| compound | case | functional | remark | result |
|---|---|---|---|---|
| Si(110):H (1 H per top Si) | etch step (*Si)(*SiH)2Si• + CH2F2(g) → (*Si)(*SiH)2SiF + CH2F(g) (the dangling bond taking F from CH2F2), lateral cell size: 1.25 nm² | r2SCAN+rVV10 | - | ΔE_ZPE, adsorbed reactant to TS -0.08 eV; zero-point vibrational energy (ZPVE) contribution to the transition state energy relative to isolated reactants -0.06 eV; ZPE correction to E_ads (before reaction) 0.01 eV; zero-point contribution to ΔE_rxn from separated reactants to separated products -0.15 eV |
| Ge(100)-2×1 with the dangling bond of every dimer atom saturated by one H | etch step (*Ge)GeBr3 → *GeBr + GeBr2(g) (GeBr2 leaving; once the site has reacted with 2 HBr), lateral cell size: 1.28 nm² | r2SCAN+rVV10 | the saddle covers only part of the step | zero point correction to the reaction barrier -0.03 eV |
| β-Si3N4(10-10) with 4.5 NH2 and 4.5 NH per nm² | etch step (*N)3SiF + HF(g) + NH3(g) → (*N)2SiF2 + *NH + NH3(g) (HF breaking the Si-N back bond, with NH3 as the proton's relay), 1.32 nm² cell | r2SCAN+rVV10 | - | ΔE_ZPE, adsorbed reactant to TS 0.02 eV; zero-point vibrational energy (ZPVE) contribution to the transition state energy relative to isolated reactants 0.16 eV; ZPE contribution to E_coads of both molecules before reaction 0.14 eV; zero-point contribution to ΔE_rxn from separated reactants to separated products 0.12 eV |